[r2SCAN+rVV10] Ba/W co-doped orthorhombic Pbcn Hf0.5Zr0.5O2 with 3.12% Ba and 3.12% W on the cation sites, zero external stress, random alloy modelled by one Hf15Zr15BaWO64 SQS (remark: not checked against measurements): total energy relative to the ferroelectric orthorhombic phase (Pca21) = 44.6 meV per formula unit
[LAK on r2SCAN geometries] amorphous In-Ga-O with In:Ga = 1:2, Ga atom (bonded to 5 O and 1 H; to 5 O without the defect; 1.95 Å from the defect) at interstitial H (charge -1; as H on metal; nearest metals Ga at 1.6 Å, Ga at 2.0 Å, Ga at 2.9 Å, Ga at 3.0 Å and In at 3.1 Å) (remark: such values missed their lab check; a learned potential made the glass; usually not the lowest form at this charge): gallium-71 quadrupolar coupling C_Q = -18.3 MHz